[DFT (r2SCAN)] an N dangling bond (backed by two Si) near the interface of nitrided SiO2 on Si(110), 0.2 Å into the Si from interface 2, Fermi level at the VBM of Si, against H2 molecules (remark: one site in one model; not checked against measurements): formation energy from the H-passivated site (charge -1) = 2.13 eV